We ran PBEsol ΔSCF on r²SCAN+rVV10 geometries on an Al atom (in CH3AlClO3; bonded to C and Cl, and to 3 O of the surface) of the adsorbed product of the step O-AlMeCl* + O3 → O-AlCl(CH2-OOOH)* (earlier: AlMe2Cl monomer binds at O-H and loses Me as CH4) on hydroxylated α-Al2O3(0001) surface with 15.3 bridging OH groups per nm² (surface coverage 0.73 nm⁻²) (remark: not checked against measurements; the product may have lower forms) and found that its chemical shift of the aluminum 2p3/2 binding energy relative to aluminum bound to 2 C and Cl in vapour-phase dimethylaluminium chloride is -2.55 eV.